Computed values

Compound	Case	Theory	Remark	E_slab+ads − E_slab − E_ads,free [eV]
MeCHO adsorbed on amorphous Al2O3 with 7.2 OH per nm²	molecular adsorption, coverage 0.90 nm⁻²	r2SCAN+rVV10	not checked against measurements; one small patch, and a learned potential made the glass; the surface is metastable, as it has a lower form; at best metastable, as a reacted form is lower in r2SCAN+rVV10	-1.08